Calculated properties

## Ba3ZrPb2O9 in P4/mmm
DFT-PBEsol results
E$_f$: -2.34 eV atom⁻¹

## orthorhombic PbCaO$_2$ in Pmma
DFT-PBE results
incompressibility: 44 GPa

## AlInN2 in P4/mmm
DFT-PBEsol results
calculated bandgap energy: 1.25 eV
measured: Al0.5In0.5N (alloy, wurtzite, P63mc): optical gap 2.56 eV (film, sputtered on sapphire, degenerate n-type 10^20-10^21 cm-3, Burstein-Moss shifted)

## cubic AgCu$_2$Sn in Fm$\bar{3}$m, biaxially strained by +4.5% in the (111) plane
r2SCAN+rVV10 results
calculated bandgap energy: 0.00 eV